monoclinic ZrO₂ (space group P2₁/c, monoclinic), complex of a Nb atom occupying a Zr lattice site and F at an interstitial site, charge +1, spin 1/2, about C1 symmetry, nucleus: Nb with 7 O at 1.91 to 2.33 Å, part of the defect, 3.91 Å from the atom with the most spin
functional: r2SCAN on HSE06 geometries
remark: transition-metal guests' couplings missed their lab check; a lower, rearranged state exists; in a test radical the isotropic part was over 25% off the all-electron value
A_iso(⁹³Nb): 1.18 MHz
anisotropic hyperfine constant b of ⁹³Nb (A∥ = a + 2b): 0.33 MHz